Calculated properties

The etch step (*Ge)(*Si)(*SiH)SiH + H2O2(g) → (*Ge)(*Si)SiH(OH) + *SiH(OH) (H2O2 breaking the Si-Si dimer bond; Ge in place of one of the site's Si neighbours) on Si(100)-(2×1), with one H on each dimer atom (1.18 nm² cell) was studied in r2SCAN+rVV10, where its zero-point energy correction to the pre-reaction adsorption energy equals 0.03 eV and its zero-point energy correction to the reaction energy, from separated reactants to product equals 0.07 eV. The ligand transfer O* + Hacac → O-H* + acac*, which hands acac to a top Hf atom (originally bonded to 6 O) on clean m-HfO2(-111) (1.31 nm^2 surface supercell) was studied in r2SCAN+rVV10, where its zero-point energy correction to the pre-reaction adsorption energy equals 0.01 eV and its zero-point energy correction to the reaction energy, from separated reactants to product equals 0.00 eV. The etch step F2(g) → F (on a further Ge and a further Si) + F (on the site's own Si), with the surface's Ge-Si parted (the first reaction of F2 near the Si-Ge dimer bond of (*Ge)2(*GeF)SiF) on Si0.5Ge0.5(100)-(2×1), with one F on each dimer atom (reactant-state bonds at one Ge centre: r(Ge–F) = 1.74 Å, r(Ge–Si) = 2.40/2.41/2.46 Å, cell area = 1.22 nm²) was studied in r2SCAN+rVV10 (remark: one random arrangement of the alloy), where its zero-point energy correction to the pre-reaction adsorption energy equals 0.03 eV and its zero-point energy correction to the reaction energy, from separated reactants to product equals 0.05 eV. Within r2SCAN+rVV10, the reaction O-WCl4* + H2O → O-WCl3(OH)* + HCl (co-reactant's ligand exchange; following O-H* + WCl5 → O-WCl4* + HCl; the grafted W is bonded to one O and one OH of the surface) on α-cristobalite SiO2(101) with 4.9 single Si-OH groups per nm² (periodic surface cell, 1.63 nm²) is found to have a ΔZPE_ads before reaction of 0.11 eV and a ZPE(separated products) − ZPE(separated reactants) of -0.06 eV. Within r2SCAN+rVV10, the ligand transfer F* + Hacac → acac* + HF, which hands acac to a top La atom (originally bonded to 9 F) on LaF3(0001) surface (1.33 nm^2 surface supercell) is found to have a zero-point energy correction to the pre-reaction adsorption energy of 0.06 eV. The reaction C2H4(g) → C2H4* (addition to dangling bonds; one C atom bonds to each site) at two neighbouring atoms of a step's edge (bare C and bare C) on otherwise H-covered 4H-SiC(0001) with bilayer steps (2.62 nm² cell) was studied in r2SCAN+rVV10, where its ΔZPE_ads before reaction equals 0.03 eV and its zero-point energy correction to the reaction energy from the separated reactants to the product equals 0.21 eV. The reaction MoO2Cl2 → MoO2Cl* + Cl* (dissociative adsorption) on bare monoclinic ZrO2(-111) (periodic surface cell, 1.33 nm²) was studied in r2SCAN+rVV10, where its ΔZPE_ads before reaction equals 0.05 eV and its zero-point energy correction to the reaction energy from the separated reactants to the product equals 0.05 eV. Within r2SCAN+rVV10, the ligand transfer F* + AlH(CH3)2 → H* + AlF(CH3)2, which hands H to a top Al atom (originally bonded to 2 O and 2 F) on amorphous Al2O3 with 7.2 F per nm² (1.11 nm² cell) (remark: one patch of a glass that a learned potential made; the surface is metastable, as it has a lower form) is found to have a zero-point energy correction to the pre-reaction adsorption energy of 0.14 eV and a ZPVE correction to ΔE_rxn (separated products relative to separated reactants) of 0.02 eV. The etch step CCl4(g) → CCl (on 1 Ir) + Cl (on 1 Ir) + 2 Cl (each on 3 Ir) (CCl4 breaking its C-Cl bond) on Ir (111) surface, no adsorbates (1.02 nm^2 surface supercell) was studied in r2SCAN+rVV10, where its zero-point energy correction to the pre-reaction adsorption energy equals 0 eV and its zero-point energy correction to the reaction energy, from separated reactants to product equals -0.02 eV. Within r2SCAN+rVV10, the etch step (*Ge)2GeBr2 + HF(g) → (*Ge)GeBr2F + *GeH (HF breaking the Ge-Ge back bond; once the site has reacted with 1 Br2) on (2×1) Ge(100) with one bromine atom chemisorbed on each atom of the surface dimers (supercell cross-section 1.28 nm²) (remark: includes the strain of a crowded layer) is found to have a ZPE correction to E_ads (before reaction) of 0.05 eV. The etch step (*N)3Si(NH2) + H2O(g) → (*N)2Si(NH2)(OH) + *NH (H2O breaking the Si-N back bond) on β-Si3N4(10-10) slab capped with 4.5 NH2/nm² and 4.5 NH/nm² (supercell cross-section 1.32 nm²) was studied in r2SCAN+rVV10, where its ZPE correction to E_ads (before reaction) equals 0.09 eV. Within r2SCAN+rVV10, the etch step COF2(g) → COF (on 1 O and 1 Ti) + F (on 1 Ti) (COF2 breaking its C-F bond) on bare anatase TiO2(101) (1.16 nm² cell) is found to have a ZPE correction to E_ads (before reaction) of 0.04 eV and a ZPE correction to the reaction energy (separated reactants → product) of 0.03 eV. Within r2SCAN+rVV10, the etch step *Ti + *OH + HF(g) → *Ti-F + H2O(g) (HF turning OH into H2O, with its F going to Ti; once the site has reacted with 1 HF) on (001)-oriented tetragonal SrTiO3 with a clean TiO2-terminated surface (1.21 nm^2 surface supercell) is found to have a zero-point energy correction to the pre-reaction adsorption energy of 0.06 eV and a ZPVE correction to ΔE_rxn (separated products relative to separated reactants) of 0.00 eV. The etch step CF4(g) → CF3 (on 1 Si and 1 Ti) + F (on 1 Ti) (CF4 breaking its C-F bond) on bare C54-TiSi2(001) (1.57 nm² cell) was studied in r2SCAN+rVV10 (remark: the surface is metastable, as it has a lower form), where its zero-point energy correction to the pre-reaction adsorption energy equals 0.01 eV and its zero-point energy correction to the reaction energy, from separated reactants to product equals -0.05 eV.